Task: estimate the LAK ΔSCF on r2SCAN geometries result for an In atom (with a share of the trapped electrons; neighbours O at 2.16, 2.35, 2.35 and 2.64 Å; nearest metal Ga at 3.28 Å; 3.98 Å from the defect) at interstitial H (charge -1; as a hydroxyl; nearest metals In at 2.4 Å, Zn at 2.5 Å, Ga at 2.6 Å, Zn at 2.9 Å and In at 3.0 Å) in InGaZnO4 with an amorphous structure (remark: not checked against measurements; a learned potential made the glass; the structure isn't a minimum in HSE06; it may ionize in a larger cell; metals trap two of the electrons, and in HSE06 such forms are almost never as stable as charge +1; without the cell's charged background, about 0.2 eV higher per unit of positive charge).
Answer: ΔBE(In 3d) relative to the In mean in the defect-free film -0.74 eV